HSE06 on r2SCAN geometries predicts that an In atom (bonded to 4 O; to 5 O without the defect; 2.71 Å from the defect) at an O vacancy (charge +2; the missing O was bonded to 4 In; nearest metals In at 2.6 Å, In at 2.7 Å, In at 2.7 Å, In at 2.8 Å and Zn at 3.4 Å) in amorphous In-Zn-O with In:Zn = 1:1 (remark: such values missed their lab check, which had only other elements; a learned potential made the glass; includes a lasting rearrangement of the glass) has a ¹¹⁵In nuclear quadrupole coupling constant (C_Q) of -197 MHz.

ωB97M-V with measured sublimation enthalpies and rev-vdW-DF2's formation energy of the solid predicts that the reaction Sc(MeCp)3(g) + SiH2Cl2(g) → ScSi(s) + 3 cyclo[C(CH2)CHCHCHCH](g) + 3/2 H2(g) + 2 HCl(g) (remark: this method missed its lab check) has an enthalpy of reaction at 298 K of 6.95 eV.

r2SCAN + one-dimensional multiphonon theory with HSE06 coupling predicts that interstitial C next to interstitial N in diamond cubic Si (Fd-3m) (net spin 1 μB at charge 0 and 0 μB at charge -1) (remark: from an extrapolated curve; other routes probably dominate; such values missed their lab check badly, and real capture can be far faster) has a direct NMP hole capture cross section, 300 K, charge state -1 of 3.1e-22 cm².

HSE06 ΔSCF on r2SCAN+rVV10 geometries predicts that a surface Si atom (bonded to Cl, 2 Si and Ge; 3.4 Å below the adsorbate-free surface's top heavy atom) beside intact adsorbed RuO4 on Si₀.₅Ge₀.₅(100)-2×1 with 1 ML of Cl (one on every dimer atom) (surface coverage 0.82 nm⁻²) (remark: its lab check passed, but had no case like this; one random arrangement of the alloy; at best metastable, as a reacted form is lower; a bond of the surface opens) has a binding energy Eb of the silicon 2p3/2 level with respect to the vacuum level of the surface without adsorbates (calibrated to one measured line) of 106.24 eV and a Si 2p3/2 relative binding energy (substrate line set to zero) of 0.81 eV.

HSE06 predicts that one H atom captured in an O vacancy in a-InHfZnO_x (In:Hf:Zn = 3:1:2) (averaged over sites, Fermi level at EC, chemical potentials from ½O₂ and ½H₂) (remark: a learned potential made the glass; not checked against measurements; some of its traps are shallow in r2SCAN, and may ionise in a larger cell; at some sites another trap is over 1 eV lower) has a formation energy of the defect in the -1 charge state of 4.36 eV.

HSE06 gives Sn on Ga's site near the interface of amorphous SiO2 on amorphous InGaZnO4 (model 2) (3.5 Å into the amorphous InGaZnO4 from interface 1, at a site bonded to 4 O, Fermi level at the VBM of amorphous InGaZnO4, against grey Sn and α-Ga) (remark: one site in one model; a hybrid's energy for a metal is a doubtful reference; not checked against measurements) a formation energy, charge state +1 of -0.58 eV.

HSE06 on r2SCAN geometries gives an O atom (bonded to 3 In; 3.13 Å from the defect) at an O vacancy holding one H (charge -1; as H on metal; the missing O was bonded to 3 In; nearest metals In at 1.9 Å, In at 2.0 Å, In at 3.4 Å, In at 3.5 Å and Zn at 3.5 Å) in amorphous In-Zn-O with In:Zn = 5:1 (remark: such values missed their lab check; a learned potential made the glass; it may ionize in a larger cell; metals trap two of the electrons, and in HSE06 such forms are almost never as stable as charge +1) a ¹⁷O C_Q of 5.34 MHz.

rev-vdW-DF2 gives an ordered monolayer of the carboxylic acid C13H10O2 (R-COOH → RCOO* + H*, R = biphenyl-4-yl, H* on a surface anion) on clean rutile TiO₂ (110) surface (5.23 molecules per square nanometre, with 2 in the computational cell) (remark: this kind of calculation missed its lab check; sensitive to the slab's thickness; such changes were mostly too negative; not every molecule is bonded to the surface; protons moved, so the layer isn't quite the equation's product) a WF shift vs. uncoated substrate (flat-band vacuum-level step) of -2.50 eV.

optB88-vdW//rev-vdW-DF2 gives the reaction Al(dmap)Cl* → AlCl* + dmap* on Al/Cu-terminated η2-CuAl(001) (axes b < c < a) (dmap: 1-dimethylamino-2-propoxide) (remark: this method puts whole depositions too far uphill) a ΔrE for separately adsorbed species of 0.51 eV.

HSE06 on r2SCAN geometries predicts that an O atom (bonded to 3 Ga at 1.85 to 2.08 Å) in amorphous Ga-Zn oxide (Ga:Zn = 2:1) (defect-free, quenched sample 3) (remark: such values missed their lab check; a learned potential made the glass) has a ¹⁷O C_Q of 5.72 MHz.

rev-vdW-DF2 predicts that the dissociation of adsorbed CH₃N into adsorbed CH₃ and N on the Si/Ti-terminated Ti₅Si₃(0001) surface (remark: not checked against measurements; the program warned about an electronic state; an adsorbed atom has sunk below the surface) has a ΔrE for separately adsorbed species of -2.90 eV.

r2SCAN+rVV10 predicts that an N atom (in C11H22HfN3; bonded to 2 C and Hf, and to Si of the surface; one of 2 alike) of reacted HfCp(NMe2)3 (split into C11H22HfN3 (on N and Si) and H (on N)) on bare β-Si₃N₄ (0001) surface (surface coverage 0.67 nm⁻²) (remark: the surface is metastable, as it has a lower form; other products may be lower) has a minimum bond distance r_min(N–C) of 1.48 Å, a maximum N–C bond length of 1.50 Å, a length of the N–Hf bond of 2.37 Å, a bond length between adsorbate N and surface Si of 1.86 Å and a z coordinate relative to the highest non-hydrogen atom of the slab without adsorbate of 1.5 Å.

r2SCAN gives AlAs (F4̄3m) (under uniaxial strain perpendicular to (100), in-plane lattice parameters fixed) a volume change at 36% tensile strain of 36.0 %, a volume change at 39% tensile strain of 39.0 %, a volume change at 42% tensile strain of 42.0 % and a volume change at 45% tensile strain of 45.0 %.

LAK ΔSCF on r2SCAN geometries predicts that an O atom (neighbours Ga at 1.86 Å (which has 4 O), In at 2.19 Å (5 O), In at 2.21 Å (6 O), In at 2.45 Å (6 O); 2.72 Å from the defect) at interstitial H (charge -1; as H on metal; nearest metals In at 1.8 Å, In at 2.1 Å, In at 3.1 Å, Ga at 3.3 Å and Ga at 3.3 Å) in amorphous In-Ga-O with In:Ga = 1:1 (remark: not checked against measurements; a learned potential made the glass; usually not the lowest form at this charge; includes a lasting rearrangement of the glass; without the cell's charged background, about 0.2 eV higher per unit of positive charge) has an O 1s XPS binding energy shift vs. the mean over O atoms in the defect-free film of -0.03 eV.

r2SCAN gives AlSb (F-43m) with Cd on 3.12% of the Al sites (5.4×10²⁰ cm⁻³) (periodic array of neutral dopants, at the undoped r2SCAN+rVV10 lattice, no spin-orbit coupling) (remark: not checked against measurements) a rigid-band EV − EF of the undoped host at the same hole density of 0.174 eV and a rigid-band density of states at the Fermi level of the undoped host at the same hole concentration of 4.7e+21 per eV per cm³.

r2SCAN+rVV10 predicts that the (101) surface of rutile (P42/mnm) GeO2 (Δμ(H2O) = -1.0 eV vs. the isolated molecule at 0 K, lowest surface-energy termination found) (remark: this method missed its lab check) has a γs of 1.08 J/m^2.

r2SCAN-D4//ωB97X-D3(BJ) predicts that the reactant complex of the gas-phase protolysis NbF5 + PH3 → Nb(PH2)F4 + HF (singlet) (remark: not checked against measurements) has a H − H(separated reactants) at 298 K of -47.2 kJ/mol.

r2SCAN gives an In atom (with a share of the trapped electrons; neighbours O at 2.23, 2.24, 2.28, 2.36 and 2.45 Å; nearest metal Zn at 2.61 Å; 3.31 Å from the defect) at interstitial H (charge -1; as a hydroxyl; nearest metals Ga at 2.3 Å, Ga at 2.5 Å, Ga at 2.5 Å, Ga at 2.9 Å and In at 3.3 Å) in amorphous 1:4:1 indium-gallium-zinc oxide (remark: not checked against measurements; a learned potential made the glass; metals trap two of the electrons, and in HSE06 such forms are almost never as stable as charge +1; includes a lasting rearrangement of the glass; without the cell's charged background, about 0.2 eV higher per unit of positive charge; with the core hole its sign may differ) an initial-state In 1s core-level binding energy shift relative to the In average in the defect-free film of -0.25 eV and an initial-state chemical shift of the In 1s XPS binding energy from the same atom's defect-free value of 0.20 eV.

harmonic transition-state theory on RPBE//rev-vdW-DF2 gives the reaction MoOCl4* + H* → MoOCl3* + HCl* on Si-terminated tetragonal MoSi2(112) precovered with 7.3 H per nm² (1.24 nm² cell) (remark: the layer rearranges into a higher form than its reference, and a lower one may exist; the surface itself rearranges; the barrier may be too low, as DFT didn't follow the whole path; DFT didn't follow the whole path; may be too fast, as any rise to the separated fragments isn't counted; further bonds break past the saddle) a lg(kf/s⁻¹) at 200 °C, site-normalised, unit coverages of -8.8, a lg(kf/s⁻¹) at 300 °C, site-normalised, unit coverages of -5.0 and a lg(kf/s⁻¹) at 400 °C, site-normalised, unit coverages of -2.3.

r2SCAN predicts that N-site As at an a+c mixed threading dislocation (TMD) in AlN (P6₃mc) (b = (1/3)⟨11-23⟩, u = [0001], gliding on (11̄00), lowest-energy core of those found, linear defect density 1/(10.0 Å)) (remark: this method missed its lab check in Si; the core shifts or is rebuilt, so it depends on the defects' spacing; may not be converged with the cell's size) has a defect–dislocation interaction energy at defect charge q = 0, with attraction counted as positive of 3.57 eV, a defect–dislocation interaction energy at defect charge q = +2, with attraction counted as positive of 6.82 eV and a defect–dislocation interaction energy at defect charge q = +1, with attraction counted as positive of 4.94 eV.

PBE0-D3(BJ)//ωB97X-D3(BJ) gives the gas-phase ion-pair formation e⁻ + NbCl4(OiPr) → NbCl4⁻ + OiPr⁺ (rearranged) + e⁻ (remark: not checked against measurements) a thermochemical threshold Eth(0 K) of 6.38 eV.

r2SCAN predicts that an In atom (with a share of the trapped electrons; neighbours O at 2.14, 2.20, 2.25, 2.26 and 2.27 Å; nearest metal Ga at 2.81 Å; 2.0 Å from the defect) at an O vacancy with one H 3.9 Å away (charge -1; as H on metal; the missing O was bonded to 1 In, 2 Ga and 1 Zn; the metals nearest to the vacant site are Ga at 1.8 Å, In at 2.0 Å, In at 2.2 Å, Zn at 2.5 Å and In at 3.2 Å) in amorphous 1:2:1 indium-gallium-zinc oxide (remark: a learned potential made the glass; the structure isn't a minimum in HSE06; metals trap two of the electrons, and in HSE06 such forms are almost never as stable as charge +1) has a gain ΔNs in sphere-integrated s-state occupation, referenced to the same atom in the defect-free system of 0.05.

optB88-vdW//rev-vdW-DF2 predicts that the reaction Ru(C6H6)(chd)* → Ru(cyclo[CH2CHCHCHCHCH])(C6H6)* + H* on Al-terminated RuAl(100) precovered with 14.9 Al per nm² (1.61 nm² cell, chd: 1,3-cyclohexadiene) (remark: the same calculation in rev-vdW-DF2 missed its lab check on clean surfaces' barriers; the barrier may be too high, as the path starts above the reactants' lowest state; the layer is metastable; the barrier may be too low, as DFT didn't follow the whole path) has an energy barrier for the surface reaction from the adsorbed initial state of 0.90 eV, an ETS relative to the gas-phase reactant of -0.07 eV and a ΔETS relative to the clean surface (gas-phase reference for both) of -0.12 eV.

harmonic transition-state theory on optB88-vdW//rev-vdW-DF2 gives the reaction Ni(CH2CHCH)(Cp)* → Ni(Cp)* + CH2CHCH* on Ni/Si-terminated NiSi(010) (axes b < a < c) (remark: the same calculation in rev-vdW-DF2 missed its lab check on barriers; an adsorbate's ring lies on the surface, and has nearly left its metal) a log10 kf(200 °C) in s⁻¹ of 7.1, a log10 kf(300 °C) in s⁻¹ of 8.1 and a log10 kf(400 °C) in s⁻¹ of 8.9.

ωB97X-D3(BJ) gives the transition state of the gas-phase ligand exchange ReF6 + SiCl4 → ReClF5 + SiCl3F (doublet path) a bond-breaking Re···F distance of 2.14 Å, a Re–F Mayer BO (bond being broken) of 0.38, a bond-breaking Si···Cl distance of 2.32 Å, a Si–Cl Mayer BO (bond being broken) of 0.65, a d(Re–Cl) of the forming bond of 2.44 Å and a Mayer bond order of the forming Re-Cl bond of 0.70.

r2SCAN gives an O atom (bonded to 1 In, 2 Ga and 1 Zn at 1.85 to 2.32 Å) in amorphous In-Ga-Zn oxide (In:Ga:Zn = 3:2:1) (defect-free, quenched sample 7) (remark: such values missed their lab check; a learned potential made the glass) a ¹⁷O C_Q of 3.21 MHz and a ηQ of 0.17.

PBEsol at r2SCAN's lattice gives a substitutional carbon impurity at the oxygen site adjacent to a substitutional carbon impurity at the oxygen site (CO–CO) in ferroelectric orthorhombic HfO₂ (defect charge -1, O site with CN = 4, C1 point symmetry) a carbon–carbon bond distance in the defect centre of 1.472 Å.

r2SCAN+rVV10 predicts that the band of the bend of OH bonded to three La (mixed with the bend of OH bonded to Hf and two La; the 3rd highest in wavenumber of 4 such; 6 modes per cell) at the reacting site before the step O-H* + O-HfCl3* → (O)2HfCl2* + HCl (earlier: HfCl4 binds at O-H and loses Cl as HCl) on hydroxylated hexagonal La2O3(0001), with 10.0 OH per nm² (1.2 nm² cell) (remark: such values missed their lab check in r2SCAN+rVV10; one of several forms of this termination) has a minimum harmonic wavenumber among the band's modes of 435 cm^-1, a position of the band's highest-lying mode in the harmonic approximation of 529 cm^-1, an ω_harm for an E-field along the surface normal of 517 cm^-1 and a harmonic wavenumber for an electric field parallel to the surface of 496 cm^-1.

RPBE//r2SCAN+rVV10 gives the reaction GaBr2* + F* + HBr(g) → GaBr3* + HF(g) at a top Ga atom (originally bonded to 5 F) on GaF₃(011̄2) at its fivefold site (surface unit cell of 2.01 nm²) (remark: not checked against measurements; a state may be metastable) a ligand-uptake reaction energy of -0.09 eV.

harmonic transition-state theory on RPBE//rev-vdW-DF2 predicts that the reaction Ru(C6H6)(chd)* → Ru(cyclo[CH2CHCHCHCHCH])(C6H6)* + H* on Ru(0001) precovered with 7.5 CO per nm² (1.59 nm² cell, chd: 1,3-cyclohexadiene) (remark: may be too fast, as any rise to the separated fragments isn't counted; the reactant is unbound in this method, so this means little) has a log10 kf(200 °C) in s⁻¹ of 13.0, a log10 kf(300 °C) in s⁻¹ of 13.1 and a log10 kf(400 °C) in s⁻¹ of 13.1.

HSE06-D3(BJ)//r2SCAN+rVV10 gives the reaction O-H* + In(acac)3 → O-In(acac)2* + Hacac (first ligand exchange) on hydroxylated α-Al₂O₃(0001) surface with 15.3 nm⁻² of bridging OH (1.37 nm² surface cell) (remark: crowded by its periodic images) a computed thin-slab band gap with surface states for the activated complex of 4.14 eV.

harmonic transition-state theory on rev-vdW-DF2 predicts that the surface step Ni(CH₂CHCH₂)₂* + O* → Ni(CH₂CHCH₂)* + CH₂CHCH₂O* on the (111) face of nickel (remark: this method missed its lab check on barriers; the saddle is only one stage's, and another may be higher; DFT didn't follow the whole path) has a lg(kf/s⁻¹) at 200 °C, site-normalised, unit coverages of -1.2, a lg(kf/s⁻¹) at 300 °C, site-normalised, unit coverages of 1.4, a lg(kf/s⁻¹) at 400 °C, site-normalised, unit coverages of 3.2 and a log₁₀(k_−1/s⁻¹), reverse step, per site with θ = 1 for each reacting adsorbate, T = 300 °C of 5.8.